Computed values

CdZn6Se3Te4 [R3m]
functional: DFT-LDA
formation energy: -0.48 eV per atom

Ti₂ZrHfO₈ [Pmm2]
functional: SevenNet-l3i5 (machine-learned potential)
formation energy: -3.05 eV per atom

In₂Zr₃Sr₃N₂ [P4̄m2], (001) plane strained biaxially by +2.4%
functional: GGA-PBEsol
density of states within about 0.2 eV of the Fermi level: 0.645 states/eV per atom
energy relative to the unstrained cell: 11.80 meV/atom
mean in-plane stress, positive in tension: 3.403 GPa

TiSi₃C₄ [P4̄m2]
functional: MACE-MPA-0 (machine-learned potential)
bulk modulus: 181 GPa

TaLiO₃ [Cmcm]
functional: GGA-PBE
remark: doubtful: it includes the strain energy of another functional's geometry
energy relative to the Pnma structure: 35.52 meV/atom

In₂SeS, two-dimensional crystal, under an in-plane biaxial strain of +2.4%
functional: HSE06@PBE
remark: doubtful
electron affinity: 4.66 eV

TaSiC₂ [P3m1], (0001) plane strained biaxially by +1.5%
functional: GGA-PBE
lattice constant a: 3.269 Å
lattice constant c: 5.506 Å
density: 7.596 g/cm³
mean distance to the nearest neighbour: 1.980 Å
shortest distance from Ta to its first shell of neighbours: 2.069 Å
longest distance from Ta to its first shell of neighbours: 2.175 Å

ZnSnO₂ [P4̄m2]
functional: DFT-LDA
density of states within about 0.2 eV of the Fermi level: 0.044 states/eV per atom